{"formula": "potassium platinum oxide (K2PtO4)", "sg": "I4/mmm", "xc": "HSE06", "calculated lowest direct bandgap [eV]": 1.03}
{"formula": "LaCo2AlO5", "sg": "P1", "xc": "r2SCAN+U", "V/N [Å^3/atom]": 10.5}
{"formula": "Ni2BeSi", "sg": "P21", "case": "(10-2) surface, no spin", "xc": "r²SCAN", "work function Φ [eV]": 4.98}
{"formula": "dimanganese silicate", "sg": "R-3", "xc": "HSE06", "calculated lowest direct bandgap [eV]": 4.02}
{"formula": "YRhHgZn3", "sg": "R3m", "xc": "r²SCAN", "compression modulus [GPa]": 112}
{"formula": "(10-10) intermetallic Co2Pd3CuZn6 surface", "sg": "P-3m1", "xc": "PBEsol", "γ_surf [J/m^2]": 1.74}
{"formula": "W4Sb2Se11", "sg": "R3", "xc": "optB86b-vdW", "magnetic moment [Bohr magnetons per atom]": 0.00}
{"formula": "barium iron oxide (BaFe2O3)", "sg": "I4_1/amd", "xc": "r²SCAN", "ΔHf [eV atom⁻¹]": -1.79}
{"formula": "PdV4O9", "sg": "P4/n", "xc": "r2SCAN+U", "remark": "not an altermagnet", "maximum spin polarization of the current over all directions [%]": 0.00, "maximum altermagnetic spin splitting [eV]": 0.00, "average altermagnetic (AM) splitting of opposite-spin bands [eV]": 0.000}
{"formula": "(012) intermetallic Mn2Ni surface", "sg": "Pnma", "xc": "r²SCAN", "work function Φ [eV]": 4.30}
{"formula": "(010) phosphoric anhydride surface", "sg": "Fdd2", "xc": "r2SCAN+rVV10", "γ_surf [J/m^2]": 1.04}
{"formula": "SrP2Se6", "sg": "P-1", "xc": "r²SCAN", "density [g/cm^3]": 4.15, "energy above the lowest-energy combination of other phases [meV/atom]": 118, "E_coh per atom [eV atom⁻¹]": 3.18}
{"formula": "ordered Cs0.75Na0.25Au", "sg": "I-43m", "xc": "HSE06", "calculated lowest direct bandgap [eV]": 1.97, "calculated band gap including spin-orbit coupling [eV]": 1.88}
{"formula": "Y2AgCuO4", "sg": "P2/c", "xc": "r²SCAN", "magnetic moment [Bohr magnetons per atom]": 0.00}
{"formula": "Ni3V2O8", "sg": "Cmce", "xc": "r2SCAN+U", "remark": "the magnetic order is undecided", "magnetic moment [Bohr magnetons per atom]": 0.15}
{"formula": "Co3NiAlSi3", "sg": "P1", "xc": "r²SCAN", "magnetic moment [Bohr magnetons per atom]": 0.00}
{"formula": "(001) intermetallic LuTaRu4Sn2 surface", "sg": "P4/mmm", "xc": "r²SCAN", "γ_surf [J/m^2]": 1.96}
{"formula": "Ag4CdFe2SnO8", "sg": "P1", "xc": "r²SCAN", "stabilisation energy of spiral magnetic order with respect to the lowest-energy collinear order [meV per magnetic atom]": 0.0, "fraction of the spin-twist energy cost canceled by competing exchange interactions [%]": 10, "canting angle from collinear alignment of the spin spiral's closest spins that rotate relative to each other [°]": 0.00, "spin rotation per unit length along the spiral propagation direction [° per nm]": 0}
{"formula": "Cu2ZnMnIn2O6", "sg": "Pm", "xc": "spin-polarised G0W0 from HSE06", "onset of empty d states above EC in HSE06-based G0W0 [eV]": 4.39}
{"formula": "CaCuZnMnSe4", "sg": "P3m1", "xc": "r²SCAN", "site magnetic moment (max.) [Bohr magnetons]": 4.24, "energy advantage of parallel spin alignment over the best alternative arrangement [meV per magnetic atom]": -111}
{"formula": "intermetallic YCoIn2", "sg": "P2/m", "xc": "r²SCAN", "remark": "the magnetic order is undecided", "magnetic moment [Bohr magnetons per atom]": 0.43}
{"formula": "aluminum(III) oxide", "sg": "Cmc2_1", "observed": "Al2O3 (α, R-3c): band gap = 8.8 eV (300 K)", "xc": "HSE06", "calculated band gap Eg [eV]": 6.06}
{"formula": "IrSb2O5", "sg": "Cc", "xc": "r2SCAN+rVV10", "remark": "the magnetic order is undecided", "magnetic moment [Bohr magnetons per atom]": 0.02}
{"formula": "chromium tungsten oxide (Cr3W2O15)", "sg": "I-4", "xc": "r²SCAN", "magnetic moment [Bohr magnetons per atom]": 0.00}